At the MACE-MPA-0 (machine-learned potential) level, URh₂Ge₂ (I4/mmm, #139) (+2.4% axial strain along [100] at fixed cross-section) shows a total energy per atom referenced to zero strain of 6.169 meV atom⁻¹ and a stress along the uniaxial loading direction (positive for tension) of 4.535 GPa. According to hybrid DFT (HSE06), NiCu₅Al₄ (P3m1, #156) has a formation energy of 0.0 eV atom⁻¹. According to MACE-MPA-0 (machine-learned potential), TaMoRuCo₄Rh (Amm2, #38) (uniaxial [100] strain of +3%) has a volume of 13 Å³/atom. At the hybrid DFT (HSE06) level, Hf₂IrRhPd₂Ga₂ (P4̄m2, #115) shows a theoretical band gap of 0.0 eV. According to MACE-MPA-0+D3(BJ) (machine-learned potential), Li2MgCdSb2 (P-4m2) has an incompressibility of 47 GPa. At the AM05 level, ZrTi₂V₆ (C2/m, #12) (lattice fixed to that of ZrTi₂Nb₆) shows an average DOS within approximately ±0.2 eV of the Fermi level of 1.667 states/eV per atom. At the hybrid DFT (HSE06) level, InScN2 (P-3m1) (remark: doubtful) shows a harmonic mean of the directional hole effective masses of 0.351 m_e. At the hybrid DFT (HSE06) level, Sr₂AuO₂I (R3̄m, #166) shows a theoretical lowest direct band-gap energy E_dir of 3.794 eV. According to DFT-PBEsol, AlAu₃O₆ (C2/m, #12) (uniaxial [010] strain of +1%) has a total energy per atom referenced to zero strain of 0.737 meV atom⁻¹ and a stress along the uniaxial loading direction (positive for tension) of 2.001 GPa. At the DFT-PBEsol level, Sr2Pt2SiGe5 (Amm2) shows a volume of 20 Å³/atom. According to hybrid DFT (HSE06), Cs₂O (caesium oxide) (R3̄m, #166) has a theoretical band gap of 1.5 eV. In experiments on Cs2O (phase not stated), the band gap is 2.0 eV (film, n-doped surface layer). At the evGW0@PBEsol level, Al₂Se₃ (aluminum selenide) (Pna2₁, #33) (under 3 GPa pressure) shows a theoretical lowest direct band-gap energy E_dir of 1.693 eV. Experiment gives Al2Se3 (wurtzite, P63mc) at ambient pressure a band gap of 3.1 eV (298 K).